DFT results

According to r2SCAN with HSE06 band edges, the Zr5Ge3–GaP(110) interface (remark: this method failed its lab check) has a barrier height ΦBn of 0.77 eV and a barrier height ΦBp of 1.47 eV.
According to r2SCAN+rVV10, cubic HfB12(110) on cubic CdSe(110) has a minimum interfacial distance of 2.06 angstrom and an interface dipole barrier of 0.28 eV.
At the r²SCAN level, the NbO–GaN(10-10) interface shows a γ_int of -0.82 J m⁻².
According to r2SCAN+rVV10 with HSE06 band edges, hexagonal NbN(10-10) on cubic Cu3NbSe4(100) (remark: this method failed a lab check: a barrier's change between two metals on one substrate) has a barrier height ΦBn of 1.71 eV and a barrier height ΦBp of 0.44 eV.
According to r2SCAN+rVV10, ThH2-type Pt2Si(101) covered by In(101) (remark: this method failed its lab check) has an interface separation energy of 2.06 J m⁻², a work of adhesion (capped at twice the metal surface energy) of 1.03 J m⁻² and an angle of contact of 0 °.
At the r2SCAN+rVV10 with HSE06 band edges level, a δ-ZnCl2(010)/hexagonal Sc2O2S(0001) junction shows a valence band step from Sc2O2S to ZnCl2 of -1.71 eV and a conduction band step from Sc2O2S to ZnCl2 of 0.61 eV.
According to r2SCAN+rVV10, orthorhombic SrSi6N8(010) on wurtzite-derived Zn2PN3(100) has a work of separation per unit area of 1.21 J m⁻², a minimum interfacial distance of 1.85 angstrom and an interface dipole barrier of 0.66 eV.
According to r2SCAN with HSE06 band edges, the Nb3Sn–AlGaN2(000-1) interface (remark: this method failed its lab check) has a barrier height ΦBn of 1.09 eV and a barrier height ΦBp of 3.09 eV.
According to r²SCAN, the RhSi–Si(110) interface, with C segregation has a γ_int of 1.28 J m⁻².
At the r2SCAN+rVV10 with HSE06 band edges level, sinoite-type Si2N2O(010) covered by Cd(0001) shows a barrier height ΦBn of 3.47 eV.
At the r2SCAN+rVV10 with HSE06 band edges level, rock-salt PaAs(100) on half-Heusler LiAlSi(110) (remark: this method failed a lab check: a barrier's change between two metals on one substrate) shows a barrier height ΦBn of 0.23 eV and a barrier height ΦBp of 0.23 eV.
At the a dielectric-dependent hybrid + spin-orbit coupling level, the interface of β-Al0.25In0.25Ga1.5O3 with β-Ga1.5Al0.5O3 on β-Ga1.5Al0.5O3(001) (remark: this method failed a lab check: barrier for holes) shows a valence band step from β-Ga1.5Al0.5O3 to β-Al0.25In0.25Ga1.5O3 of 0.039 eV.